Simulation summary

Q: What does PBE+D3(BJ) give for CuInTe2 [P-4m2, no. 115]?
A: The enthalpy of formation is -0.1 eV per atom.
In experiments on CuInTe2 (I-42d), the formation enthalpy is -107.1 kJ/mol.

Task: estimate the PET-OMat-S (machine-learned potential) result for Mo3Ru3Al5 [Cm].
Answer: enthalpy of formation -0.2 eV per atom

Task: estimate the RPBE result for ordered InGa0.5Al0.5O3 [R3, no. 146] (remark: doubtful: it includes the strain energy of another functional's geometry).
Answer: enthalpy of formation -1.7 eV per atom

Q: What does GGA-PBE give for BaEuSi4 [P-3m1]?
A: The enthalpy of formation is -0.4 eV per atom.

Q: What does GGA-PBE give for ordered Ge1.5Si1.5N4 [R3, no. 146] (remark: doubtful: it includes the strain energy of another functional's geometry)?
A: The enthalpy of formation is -0.5 eV per atom.

Q: What does SevenNet-l3i5 (machine-learned potential) give for TiCo6Al6 [P6/mmm]?
A: The enthalpy of formation is -0.5 eV per atom.

Q: What does RPBE give for ordered Ge0.5Si1.5C3 [Cm, no. 8] (remark: doubtful: it includes the strain energy of another functional's geometry)?
A: The enthalpy of formation is 0.5 eV per atom.

Q: What does r²SCAN+D3(BJ) give for ordered Ga0.75Al0.25P0.5Sb0.5 [Pmm2, no. 25] (remark: doubtful: it includes the strain energy of another functional's geometry)?
A: The enthalpy of formation is -0.3 eV per atom.

Q: What does MACE-MPA-0 (machine-learned potential) give for ZnSnO3 [C2/m]?
A: The enthalpy of formation is -1.7 eV per atom.

Q: What does r²SCAN give for SnGeSiO6 [P2, no. 3] (remark: doubtful: it includes the strain energy of another functional's geometry)?
A: The enthalpy of formation is -2.0 eV per atom.

Q: What does LDA give for ordered Ga0.6Al0.4P0.2As0.8 [R3m, no. 160] (remark: doubtful: it includes the strain energy of another functional's geometry)?
A: The enthalpy of formation is -0.4 eV per atom.

Q: What does GGA-PBE give for RbCr2O6 [Fd-3m, no. 227] (remark: doubtful: it includes the strain energy of another functional's geometry)?
A: The enthalpy of formation is -1.8 eV per atom.

Q: What does rev-vdW-DF2 give for Zr3GeO8 [P2/m] (remark: doubtful: it includes the strain energy of another functional's geometry)?
A: The enthalpy of formation is -3.1 eV per atom.

Q: What does GGA-PBE give for Ta2NbVO10 [Pm, no. 6]?
A: The enthalpy of formation is -2.7 eV per atom.

Q: What does rev-vdW-DF2 give for ordered W0.5Mo0.5Se0.25Te1.75 [Pm, no. 6] (remark: doubtful: it includes the strain energy of another functional's geometry)?
A: The enthalpy of formation is -0.2 eV per atom.

Task: estimate the r²SCAN result for SmLaRh2Pt2 [Imm2] (remark: doubtful: it includes the strain energy of another functional's geometry).
Answer: enthalpy of formation -0.9 eV per atom

Q: What does MACE-MPA-0 (machine-learned potential) give for Ge2Bi2SeTe4 [Cm, no. 8]?
A: The enthalpy of formation is -0.2 eV per atom.

Q: What does PET-OMat-S (machine-learned potential) give for Co2AgAl [Fm-3m]?
A: The enthalpy of formation is 0.1 eV per atom.

Task: estimate the GGA-PBEsol result for CuAu-ordered In0.5Ga0.5P.
Answer: enthalpy of formation -0.3 eV per atom

Task: estimate the SevenNet-l3i5 (machine-learned potential) result for MoHfCN [R3m].
Answer: enthalpy of formation -0.8 eV per atom

Q: What does PBE+U give for EuAs2P8 [Cmc2_1, no. 36]?
A: The enthalpy of formation is -0.2 eV per atom.

Q: What does SevenNet-l3i5 (machine-learned potential) give for Ba2SnRuO6 [P4/mmm]?
A: The enthalpy of formation is -1.9 eV per atom.

Task: estimate the PW91 result for NbWGeSi3 [Amm2, no. 38].
Answer: enthalpy of formation -0.3 eV per atom

Q: What does GGA-PBEsol give for In3GaN3Sb [Pmm2, no. 25]?
A: The enthalpy of formation is 0.1 eV per atom.